Crystal; Space group; System; Theory; Ionization potential [eV]
BiRu2O6; #162; (0001) facet; r2SCAN meta-GGA; 4.26